{"compound": "gaseous CoF4⁺", "system": "septet, cation of: cobalt tetrafluoride", "method": "B2GP-PLYP-D3(BJ)//ωB97X-D3(BJ)", "remark": "a ground state's spin is unsure", "electronic energy of the singlet relative to the septet [eV]": -2.11}